Computed values

Formula, Symmetry, Method, Largest atomic magnetic moment [μB], Saturation magnetic polarisation J_s [T], Fermi-level spin polarization magnitude [%], Magnetic energy difference ΔE = E_other − E_FM (lowest-energy other order) [meV per magnetic atom]
Fe3Pt4Ga, P4/mmm, r2SCAN, 3.32, 1.12, 57, 22